Computed values

formula, system, functional, remark, result
amorphous Al2O3 film surface with an areal OH density of 7.2/nm², "reaction SiHCl3 → SiHCl2* + Cl*, A = 1.11 nm² per cell", optB88-vdW//r2SCAN+rVV10, "not checked against measurements; a product has no bond to the surface, and might desorb; one patch of a glass that a learned potential made; other bonds change too; the slab has a lower form", reaction energy (from the separated reactants to the adsorbed products) -1.06 eV
dissociation of SiH3SiH⁺ into SiH⁺ and SiH3 in the gas phase, -, ωB97M-V//ωB97X-D3(BJ), not checked against measurements, dissociation energy at 0 K 2.16 eV
organosilica glass (SiCOH) with Si:CH3 = 3:2 (model composition Si27C18O45H54), "reaction Si-O + HBr → Si-Br + H-O of one molecule with one Si-O bond, one 1.63 Å bond screened for a low transition-state energy, first shell of attacked Si: 3 O and 1 C, of leaving O: 2 Si at 140° from the bond, molecule at the site but not yet reacted", r2SCAN+rVV10, the glass is a bond-switching model, distance from the attacked Si to the leaving O 1.65 Å; distance from the attacked Si to the molecule's Br 4.02 Å; distance from the molecule's Br to the transferred H 1.44 Å; distance from the leaving O to the transferred H 1.97 Å
reaction SiCH3* + H* → CH4* + Si* on Si-terminated C54-TiSi2(111), -, r2SCAN+rVV10//rev-vdW-DF2, not checked against measurements; the surface itself rearranges, reaction energy (each species adsorbed separately) 0.19 eV
otherwise clean germanium (001)-(2×1) surface, "reaction C2H5* → H* + C2H4(g) (β-hydride elimination; the group's β H atom goes to a surface Ge atom that is two bonds from its site) at the two atoms of one dimer (Ge-C2H5 and Ge-H), A = 2.56 nm² per surface cell", transition-state theory on r2SCAN+rVV10, not checked against measurements; the products lie above the transition state, log10 of the rate constant of crossing the barrier in s⁻¹ (300 °C) -1.6; log10 of the rate constant of crossing the barrier in s⁻¹ (400 °C) 0.7; log10 of the rate constant of crossing the barrier in s⁻¹ (500 °C) 2.3
wet-etch step in which HF and H3O⁺ in water jointly break the Ge-O bond of the SiGe cluster model GeH2(SiH3)-OH, "with 3 extra water molecules treated explicitly, 1 mol L⁻¹ preassembled etchant, via an associative pathway", ωB97M-V/SMD//B3LYP-D4, this method missed its lab check, electronic energy of the reactant complex relative to the separated reactants -45.0 kJ/mol; electronic energy of the intermediate relative to the separated reactants (adduct) -59.8 kJ/mol; electronic energy of the product complex relative to the separated reactants -61.2 kJ/mol
amorphous InGaZnO_x (In/Ga/Zn molar ratio 3/1/2), "O atom (bonded to 3 In; 2.84 Å from the defect) at an O vacancy holding one H (charge +1; as H on metal; the missing O was bonded to 2 In, 1 Ga and 1 Zn; nearest metals Zn at 1.8 Å, In at 2.0 Å, In at 2.1 Å, Ga at 2.8 Å and Ga at 3.5 Å)", DFT-r2SCAN, "not checked against measurements; a learned potential made the glass; without the cell's charged background, about 0.2 eV higher per unit of positive charge; with the core hole its sign may differ", initial-state O 1s binding-energy shift (relative to its element's mean in the defect-free film) -0.41 eV; initial-state O 1s binding-energy shift (relative to the same atom without the defect) 0.04 eV
CsCl-type RuAl(110) under a thin melt-quenched Ru layer, "layer of 32 atoms per nm², mean of 2 samples, 101 Å² surface cell", DFT-r2SCAN, a learned potential made the layer, mean Al-Ru bond length between added atoms and the substrate 2.81 Å; mean Ru-Ru bond length between added atoms and the substrate 2.82 Å
"TiN(111), with a full layer of O in the places of the next N, and H on one O in three versus methylated amorphous SiO2 (a model of SiOCH), with 2.8 Si-CH3 and 1.4 OH per nm²", "initial uptake of bis(ethylcyclopentadienyl)ruthenium after the inhibitor butylphosphonic acid (100 Pa; a full layer wherever it stays), partial pressure of the precursor: 10 Pa", transition-state theory on rev-vdW-DF2//r2SCAN+rVV10 (no better than guessing on published processes), "this method missed its lab check on sticking probabilities; first steps on ideal surfaces, not a film's selectivity; one patch of a glass that a learned potential made; the slab may have a lower form; this approach missed its lab check on selectivity; uptake on oxidised TiN is rough", log10 of the uptake rate on oxidised TiN over that on SiOCH (150 °C) 0.3; log10 of the uptake rate on oxidised TiN over that on SiOCH (250 °C) 0.1; log10 of the uptake rate on oxidised TiN over that on SiOCH (350 °C) 0.1
Mn in place of one Ir atom 2.2 Å below the Ir(111) surface, -, r2SCAN+rVV10 on rescaled rev-vdW-DF2 geometries, the same calculation in rev-vdW-DF2 missed its lab check on pure metals, "substitution energy (Mn taken from a free Mn atom, Ir returned to solid Ir) -4.76 eV; segregation energy (from the like site 4.4 Å deep, negative if this site is favored) -0.42 eV"
"fluorinated monoclinic ZrO2(-111), with 18.0 F per nm²", "band of the Zr-F stretch of F bonded to two Zr (mixed with the antisymmetric Zr-F stretch of F bonded to three Zr; skeletal bend at Zr bonded to five F and three O; 6 modes per cell), 1.3 nm² cell", r2SCAN+rVV10, -, mean length of the stretching bonds 2.020 Å; Cartesian force constant between the bond's two atoms (along the bond) 11.5 eV/Å²
gaseous Mo(CO)2, name: dicarbonylmolybdenum, PBE0-D3(BJ)//ωB97X-D3(BJ), not checked against measurements; a ground state's spin is unsure, vertical electron affinity 1.11 eV; adiabatic electron affinity 1.27 eV
gas-phase dissociative electron attachment e⁻ + InMe2(OiPr) → InMe(OiPr) + CH3⁻, -, B2GP-PLYP-D3(BJ)//ωB97X-D3(BJ), not checked against measurements, thermochemical threshold energy at 0 K 2.60 eV
the gas-phase dissociative electron attachment e⁻ + InOBr → InBr⁻ + O, -, ωB97M-V//ωB97X-D3(BJ), not checked against measurements, thermochemical threshold energy at 0 K 1.59 eV
amorphous HfO2 film surface with an areal OH density of 6.7/nm², "reaction ZrCp(NMe2)3 → Zr(C5H5)(NMe2)2* + NMe2* (ZrCp(NMe2)3 = (cyclopentadienyl)tris(dimethylamido)zirconium), at a gas pressure of 10 Pa, in a 1.19 nm² simulation cell", transition-state theory on optB88-vdW//r2SCAN+rVV10, "r2SCAN+rVV10 missed its lab check on sticking probabilities; a lower path may exist; includes a rearrangement of the surface; one patch of a glass that a learned potential made; the product can fall back, so it assumes a further step that takes 1 s; the saddle may be that of another motion; with estimated vibrations", "log10 of the net rate per site in s⁻¹, ignoring competing reactions (150 °C) -14.1; log10 of the net rate per site in s⁻¹, ignoring competing reactions (250 °C) -13.9; log10 of the net rate per site in s⁻¹, ignoring competing reactions (350 °C) -14.6; log10 of the net rate per site in s⁻¹, ignoring competing reactions (450 °C) -15.1"
Ir(CH2CHCH2)(CH2CCH2)* → Ir(CH2CHCH2)* + CH2CCH2* on Si-terminated IrSi(011) (lattice parameters b < a < c), -, rev-vdW-DF2, this method missed its lab check, activation barrier from the adsorbed reactant 0.86 eV